Si(OEt)4 adsorbed on hydroxylated bixbyite In2O3(111), with 3.4 bridging OH per nm², molecular adsorption, coverage 0.56 nm⁻² by r2SCAN+rVV10 => shortest O_ads–In_surf bond distance 2.29 Å, shortest Si_ads–O_surf bond distance 1.79 Å, largest change in Si-O bond length on adsorption 0.099 Å, largest change in C-O bond length on adsorption -0.018 Å